First-principles data

HfWV2Si4 (Pm)
functional: GGA-PBE
theoretical band gap: 0.00 eV